Computed values

Compound & System & Theory & Remark & Result \\
\hline
2×1-reconstructed Si(100) with both atoms of each dimer terminated by one H apiece & reaction Si-H* + Hf(NEtMe)4 → Si-Hf(NEtMe)3* + HNEtMe (Hf(NEtMe)4 = tetrakis(ethylmethylamido)hafnium), cell footprint 1.18 nm² & rev-vdW-DF2//r2SCAN+rVV10 & r2SCAN+rVV10 missed its lab check on barriers; crowded by its periodic images & transition-state energy relative to the adsorbed state 0.52 eV; transition-state energy referenced to the reactants at infinite separation -0.23 eV \\
clean molybdenum (110) surface & reaction InMe3 → InMe2* + Me* (InMe3 = trimethylindium) at a full inhibitor layer of aniline (bound by aniline → C6H6N* + ½ H2; 2.6 per nm²), cell footprint 1.54 nm² & rev-vdW-DF2//r2SCAN+rVV10 & not checked against measurements; an unconfirmed saddle; its electronic state is in doubt & transition-state energy relative to the adsorbed state 1.92 eV \\
clean rutile SnO$_{2}$(110) surface & etch step CHF3(g) → CF2 (near the surface, with no covalent bond to it) + F (on 1 Sn) + H (on 1 O) (CHF3 breaking its C-F bond), computational cell spanning 1.29 nm² in the surface plane & RPBE//r2SCAN+rVV10 & not checked against measurements; sensitive to the slab's thickness & ΔE‡ relative to the adsorbed reactants 0.67 eV; ΔE‡ measured from the separated reactants 0.75 eV; E$_{a}$,overall (largest value of later-state energy minus earlier-state energy) 0.75 eV \\
a-WO$_{3}$ with 4.1 OH/nm² (W native oxide model) & reaction O-H* + HfCpCl3 → O-HfCl3* + CpH (HfCpCl3 = trichloro(cyclopentadienyl)hafnium), cell footprint 1.46 nm² & r2SCAN+rVV10 & this method missed its lab check on barriers; one patch of a glass that a learned potential made & transition-state energy relative to the adsorbed state 0.90 eV; transition-state energy referenced to the reactants at infinite separation -0.32 eV \\
hydroxylated (-111) surface of monoclinic ZrO$_{2}$, with 4.5 bridging OH groups per nm² & reaction C4H9O2* + H2 → C4H10O2 + H* at a full inhibitor layer of butanal (bound by butanal + H* → C4H9O*; 3.0 per nm²), cell footprint 1.33 nm² & rev-vdW-DF2//r2SCAN+rVV10 & r2SCAN+rVV10 missed its lab check on layers' densities and losses; the reference surface relaxed to a lower form & transition-state energy relative to the adsorbed state 1.30 eV; transition-state energy referenced to the reactants at infinite separation 1.20 eV; reaction energy to the adsorbed products, relative to the separated reactants 1.07 eV; ΔE, separated reactants → separated products 2.52 eV; by-product desorption energy 1.45 eV \\
Cl-covered Ge(110) & reaction H(g) + Cl* → HCl(g) (abstraction by a radical) at a surface Ge atom, 1.36 nm² cell & rev-vdW-DF2//r2SCAN+rVV10 & r2SCAN+rVV10 missed its lab check on barriers; includes the strain of a crowded layer & forward reaction barrier from the adsorbed state 0.00 eV; apparent barrier referenced to separated reactants -0.17 eV; ΔE‡_rev (adsorbed products) 1.89 eV; overall energy barrier including desorption (largest rise from any state to a later one) 0.30 eV \\
amorphous Si$_{3}$N$_{4}$, surface groups: 4.3 NH$_{2}$/nm² + 4.3 NH/nm² & reaction BuCCH → C6H9* + H* (by C-H scission, opening one of the surface's Si-N bonds; BuCCH = 1-hexyne), cell footprint 1.16 nm² & optB88-vdW//r2SCAN+rVV10 & r2SCAN+rVV10 missed its lab check on barriers; its edge-sharing tetrahedra may be unusually reactive; one patch of a glass that a learned potential made; the slab has a lower form & transition-state energy relative to the adsorbed state 1.61 eV; transition-state energy referenced to the reactants at infinite separation 0.74 eV \\
clean ruthenium (0001) surface & reaction NiCp2 → Ni(C5H5)* + C5H5* (NiCp2 = bis(cyclopentadienyl)nickel), cell footprint 1.01 nm² & rev-vdW-DF2//r2SCAN+rVV10 & r2SCAN+rVV10 missed its lab check on barriers; a higher saddle may lie on the way; crowded by its periodic images; the adsorbed molecule has a nearly broken bond & transition-state energy relative to the adsorbed state 0.32 eV \\
clean tungsten (110) surface & reaction CF3COOH → C2OF3* + O* + H* (in which further bonds part too), cell footprint 1.13 nm² & optB88-vdW//r2SCAN+rVV10 & r2SCAN+rVV10 missed its lab check on barriers & transition-state energy relative to the adsorbed state 0.66 eV; transition-state energy referenced to the reactants at infinite separation -1.53 eV \\
Si(001)-2x1:H containing one Ge atom in the subsurface position right below the reaction site & reaction SiH4(g) + H* → SiH3* + H2(g) (exchange with a surface group; the molecule's Si atom gives one of its own H atoms to the leaving group, and takes the surface's) at a surface Si atom, cell cross-section 2.36 nm² parallel to the surface & ωB97M-V//r2SCAN+rVV10 with a CCSD(T) cluster correction & not checked against measurements; a lower path may exist & forward reaction barrier from the adsorbed state 2.63 eV; apparent barrier referenced to separated reactants 2.36 eV; ΔE‡_rev (adsorbed products) 2.54 eV; overall energy barrier including desorption (largest rise from any state to a later one) 2.63 eV \\
α-cristobalite SiO$_{2}$(101) slab with 4.9 single Si–OH groups per square nanometer of surface & reaction O-AlMe2* + NH2 → O-AlMe(CH2)* + NH3 (hydrogen abstraction by a radical; following O-H* + AlMe3 → O-AlMe2* + CH4; the grafted Al is bonded to one O and one OH of the surface), calculated in a cell of 1.63 square nanometers & r2SCAN+rVV10 & not checked against measurements; depends by tenths of an eV on whether the radical is hydrogen-bonded; depends on whether the radical takes a hydrogen bond & barrier height ΔE‡ referenced to the adsorbed reactant state 0.19 eV; E(TS) − E(separated reactants) -0.19 eV; ΔE‡_rev (adsorbed products → TS) 0.59 eV; overall energy barrier including desorption (largest rise from any state to a subsequent one) 0.35 eV \\
B/P co-doped amorphous silica (3 B and 2 P per 14 Si, Si$_{28}$B$_{6}$P$_{4}$O$_{75}$ supercell) & reaction P=O + H2O → P(OH)-OH of one molecule with one P=O bond, for the bond with the lowest-lying transition state identified & PBE0-D3(BJ) on r2SCAN+rVV10 geometries & barely checked against measurements; the glass is a bond-switching model; probably about 0.2 eV too low, to judge by coupled cluster on molecules; a higher saddle may lie on the way & activation barrier ΔE‡ referenced to the molecule's most stable precursor state at the bond 0.55 eV \\
clean (110) surface of GaAs & reaction Ga(CH3)3(g) → Ga(CH3)2* + CH3* (dissociative adsorption; Ga(CH3)2 goes to the As atom and CH3 to the Ga atom) at two top atoms that surface each other across a trough (bare Ga and bare As), cell cross-section 1.35 nm² parallel to the surface & r2SCAN+rVV10 & this method missed its lab check on barriers; a lower path may exist; no saddle was found & activation energy relative to the initial point of the path 0.00 eV \\
Ag(111) whose terrace holds 3.5 F atoms per nm² & etch step *AgF + *F → AgF2(g) (the Ag is an adatom, and takes F from the terrace), simulation cell with a 1.15 nm² cross-section parallel to the surface & rev-vdW-DF2//r2SCAN+rVV10 & not checked against measurements; a lower path may exist & ΔE‡ 0.11 eV; barrier for the reverse step, starting from the adsorbed products 0.27 eV \\
amorphous MoO3 with 4.1 OH per nm² (a model of molybdenum's native oxide) & reaction C3H9Si* + H2O → C3H10OSi + H* at a full inhibitor layer of (dimethylamino)trimethylsilane (bound by SiMe3(NMe2) + H* → SiC3H9* + C2H7N; 2.7 per nm²), 1.46 nm² cell & optB88-vdW//r2SCAN+rVV10 & r2SCAN+rVV10 missed its lab check on layers' densities and losses; an approximate top, which may be no true saddle; one patch of a glass that a learned potential made & transition-state energy relative to the adsorbed state 1.26 eV; transition-state energy referenced to the reactants at infinite separation 0.85 eV \\
clean copper (110) surface & reaction H2 → H* + H*, cell footprint 1.08 nm² & RPBE//r2SCAN+rVV10 & r2SCAN+rVV10 missed its lab check on barriers & transition-state energy relative to the adsorbed state 0.55 eV; transition-state energy referenced to the reactants at infinite separation 0.74 eV \\
fluorosilicate glass (SiOF) with 7% F (modelled as Si36F8O68) & reaction Si-O + H2 → Si-H + H-O of one molecule with one Si-O bond, at the bond with the lowest transition state found & PBE0-D3(BJ) on r2SCAN+rVV10 geometries & barely checked against measurements; the glass is a bond-switching model; probably about 0.2 eV too low, to judge by coupled cluster on molecules & activation barrier ΔE‡ referenced to the molecule's most stable precursor state at the bond 2.22 eV \\
otherwise H-saturated 4H-SiC(11-20) & reaction SiHCl(g) → SiHCl* (addition to dangling bonds; the Si atom bridges the two sites) at two bonded surface atoms (bare Si and bare C), cell cross-section 1.07 nm² parallel to the surface & r2SCAN+rVV10 & this method missed its lab check on barriers; no saddle was found & activation energy relative to the initial point of the path 0.00 eV \\
clean InP(001)-2×4 with mixed dimers & reaction Al(CH3)3(g) → Al(CH3)2* + CH3* (dissociative adsorption; Al(CH3)2 goes to the P atom and CH3 to the In atom) at the two atoms of one dimer (bare In and bare P), 2.77 nm² cell & RPBE//r2SCAN+rVV10 & r2SCAN+rVV10 missed its lab check on barriers & forward reaction barrier from the adsorbed state 0.00 eV; apparent barrier referenced to separated reactants -0.35 eV; barrier for the reverse reaction 0.06 eV \\
amorphous Ta2O5 with 4.7 OH per nm² & reaction O-H* + MoO2Cl2 → O-MoOCl2(OH)*, 1.27 nm² cell & ωB97M-V//r2SCAN+rVV10 & r2SCAN+rVV10 missed its lab check on barriers; a lower path may exist; a proton moves first, over the path's highest saddle; includes a surface proton's move; one patch of a glass that a learned potential made; other bonds change too; the slab has a lower form & transition-state energy relative to the adsorbed state 0.26 eV \\
hydrogenated amorphous silicon carbonitride (a-SiCN:H, 39 at.% H, Si$_{36}$N$_{22}$C$_{28}$H$_{54}$ cell) & reaction Si-N + NH3 → Si-NH2 + H-N of one molecule with one Si-N bond, for the bond with the lowest-lying transition state identified & rev-vdW-DF2 on r2SCAN+rVV10 geometries & barely checked against measurements; the glass is a bond-switching model; probably about 0.2 eV too low, to judge by coupled cluster on molecules & activation barrier ΔE‡ referenced to the molecule's most stable precursor state at the bond 1.23 eV \\
bare TiN(100) surface & reaction [C2H3O2]* + MoF6 → F* + [C2H3O2]MoF5* at a full inhibitor layer of acetic acid (bound by AcOH → C2H3O2* + ½ H2; 5.6 per nm²), cell footprint 1.78 nm² & r2SCAN+rVV10 & not checked against measurements; from a constrained structure, not a true saddle; the adsorbed precursor is ionized, so this holds only at about one per cell & transition-state energy relative to the adsorbed state 0.59 eV \\
otherwise uncovered Si(001)-2×1 surface, one P atom buried just below the reacting site & reaction Cl* + H* → HCl(g) (recombinative desorption) at neighbouring atoms of two dimers in one row (Si-Cl and Si-H), cell cross-section 2.36 nm² parallel to the surface & rev-vdW-DF2//r2SCAN+rVV10 & r2SCAN+rVV10 missed its lab check on barriers; no saddle was found & forward reaction barrier, E$_{a}$,fwd 2.63 eV \\
OSG network (SiCOH) of composition Si$_{27}$C$_{18}$O$_{45}$H$_{54}$ with 1.5 silicon atoms per CH3 group & reaction Si-CH3 + H2O → Si-OH + CH4 of one molecule with one Si-CH3 bond, for the bond with the lowest-lying transition state identified & rev-vdW-DF2 on r2SCAN+rVV10 geometries & barely checked against measurements; the glass is a bond-switching model; probably about 0.2 eV too low, to judge by coupled cluster on molecules & activation barrier ΔE‡ referenced to the molecule's most stable precursor state at the bond 1.93 eV \\